According to r2SCAN, an In atom (neighbours O at 2.01, 2.05, 2.06 and 2.06 Å; nearest metal Ga at 3.16 Å; 3.16 Å from the defect) at an O vacancy (charge +1; the missing O was bonded to 1 In and 1 Ga; nearest metals Ga at 1.9 Å, In at 1.9 Å, In at 3.2 Å, Zn at 3.5 Å and Zn at 3.9 Å) in amorphous InGaZnO4 of low density (4.75 g/cm³) (remark: not checked against measurements; a learned potential made the glass; this method's Ga and In couplings were 30 to 70% too small in two measured radicals; the isotropic part lacks core polarization; this form is never the stable one in HSE06) has a ¹¹⁵In Fermi contact hyperfine coupling of -22.0 MHz, a principal hyperfine parameter A<sub>ii</sub> of ¹¹⁵In (smallest in magnitude) of -21.3 MHz, a principal ¹¹⁵In hyperfine coupling constant of intermediate magnitude of -21.8 MHz and a ¹¹⁵In hyperfine coupling tensor principal component (largest in magnitude) of -22.9 MHz. At the LAK on r2SCAN geometries level, an In atom (neighbours O at 2.07, 2.14, 2.18, 2.22, 2.31 and 2.32 Å; nearest metal Zn at 2.99 Å; 4.77 Å from the defect) at an O vacancy holding one H (charge 0; as H on metal; the missing O was bonded to 2 In and 2 Zn; nearest metals In at 1.9 Å, Zn at 2.0 Å, Zn at 2.2 Å, In at 2.7 Å and Zn at 3.5 Å) in In-Ga-Zn oxide (amorphous, 1:1:2 metal atomic ratio) (remark: not checked against measurements; a learned potential made the glass; the isotropic part lacks core polarization; this form is never the stable one in HSE06) shows a ¹¹⁵In Fermi contact hyperfine coupling of 47.1 MHz, a principal hyperfine parameter A<sub>ii</sub> of ¹¹⁵In (smallest in magnitude) of 46.4 MHz, a principal ¹¹⁵In hyperfine coupling constant of intermediate magnitude of 46.9 MHz and a ¹¹⁵In hyperfine coupling tensor principal component (largest in magnitude) of 47.9 MHz. According to LAK on r2SCAN geometries, an In atom (neighbours O at 2.09, 2.10, 2.12, 2.15 and 2.20 Å; nearest metal Zn at 2.87 Å; 2.54 Å from the defect) at interstitial H (charge 0; as H on metal; nearest metals Zn at 2.2 Å, In at 2.5 Å, In at 2.6 Å, In at 2.9 Å and Zn at 3.0 Å) in amorphous indium zinc oxide with an atomic In:Zn ratio of 1:2 (remark: a learned potential made the glass; the structure isn't a minimum in HSE06; the isotropic part lacks core polarization; this form is never the stable one in HSE06) has a ¹¹⁵In Fermi contact hyperfine coupling of -97.0 MHz, a principal hyperfine parameter A<sub>ii</sub> of ¹¹⁵In (smallest in magnitude) of -94.0 MHz, a principal ¹¹⁵In hyperfine coupling constant of intermediate magnitude of -98.0 MHz and a ¹¹⁵In hyperfine coupling tensor principal component (largest in magnitude) of -100 MHz. According to r2SCAN, an In atom (neighbours O at 2.05, 2.08, 2.12 and 2.33 Å; nearest metal In at 3.26 Å; 2.1 Å from the defect) with the most spin in its sphere at an O vacancy holding one H (charge 0; as H on metal; the missing O was bonded to 3 In; nearest metals In at 1.6 Å, In at 2.1 Å, In at 2.4 Å, In at 3.1 Å and In at 3.8 Å) in amorphous In2O3 (remark: not checked against measurements; a learned potential made the glass; this method's Ga and In couplings were 30 to 70% too small in two measured radicals; the isotropic part lacks core polarization; this form is never the stable one in HSE06) has a ¹¹⁵In Fermi contact hyperfine coupling of 1600 MHz, a principal hyperfine parameter A<sub>ii</sub> of ¹¹⁵In (smallest in magnitude) of 1539 MHz, a principal ¹¹⁵In hyperfine coupling constant of intermediate magnitude of 1540 MHz and a ¹¹⁵In hyperfine coupling tensor principal component (largest in magnitude) of 1723 MHz. According to HSE06 on r2SCAN geometries, an In atom (neighbours O at 2.15, 2.17 and 2.18 Å; H at 1.96 Å; nearest metal In at 2.99 Å; 1.79 Å from the defect) with the most spin in its sphere at an O vacancy holding one H (charge 0; as H on metal; the missing O was bonded to 2 In and 1 Zn; nearest metals In at 1.8 Å, Zn at 2.0 Å, In at 2.2 Å, In at 3.5 Å and Ga at 3.5 Å) in amorphous In-Ga-Zn oxide (In:Ga:Zn = 4:2:3) (remark: not checked against measurements; a learned potential made the glass; it may ionize in a larger cell; this method's Ga and In couplings were 30 to 70% too small in two measured radicals; the isotropic part lacks core polarization; this form is never the stable one in HSE06) has a ¹¹⁵In Fermi contact hyperfine coupling of 2509 MHz, a principal hyperfine parameter A<sub>ii</sub> of ¹¹⁵In (smallest in magnitude) of 2430 MHz, a principal ¹¹⁵In hyperfine coupling constant of intermediate magnitude of 2442 MHz and a ¹¹⁵In hyperfine coupling tensor principal component (largest in magnitude) of 2656 MHz. According to HSE06 on r2SCAN geometries, an In atom (neighbours O at 2.08, 2.15, 2.21, 2.21 and 2.26 Å; nearest metal Zn at 3.33 Å; 5.16 Å from the defect) at an O vacancy (charge +1; the missing O was bonded to 2 In, 1 Ga and 1 Zn; nearest metals Ga at 2.0 Å, Zn at 2.5 Å, In at 2.7 Å, In at 3.1 Å and In at 3.6 Å) in In-Ga-Zn oxide (amorphous, 3:2:1 metal atomic ratio) (remark: not checked against measurements; a learned potential made the glass; it may ionize in a larger cell; this method's Ga and In couplings were 30 to 70% too small in two measured radicals; the isotropic part lacks core polarization; this form is never the stable one in HSE06) has a ¹¹⁵In Fermi contact hyperfine coupling of 315 MHz, a principal hyperfine parameter A<sub>ii</sub> of ¹¹⁵In (smallest in magnitude) of 310 MHz, a principal ¹¹⁵In hyperfine coupling constant of intermediate magnitude of 310 MHz and a ¹¹⁵In hyperfine coupling tensor principal component (largest in magnitude) of 325 MHz.